According to r2SCAN, Al₂Ru₃Si₄ (Cmcm, No. 63) has a formation energy of -0.59 eV atom⁻¹. According to r2SCAN, Ga₂CoCr (Fm3̄m, No. 225) has a magnetization M of 0.81 μ_B/atom. According to r2SCAN, a neutral nitrogen vacancy in Ga₂Mg₄N (I4₁/amd, No. 141) has a change in net magnetic moment per vacancy of 0.00 μB. At the r2SCAN+rVV10 level, BiIn₂Se (P4/mmm, No. 123) shows a calculated density of 7.82 g/cm^3, a decomposition energy ΔE_d (compound minus competing phases) of 65 meV per atom, a cohesive energy (E_coh) of 2.92 eV atom⁻¹ and a density of states at the Fermi energy of 0.34 per eV per atom.